- LiMn₂O₃F (space group Pnma): PBE+U magnetic moment per atom 1.14 μB per atom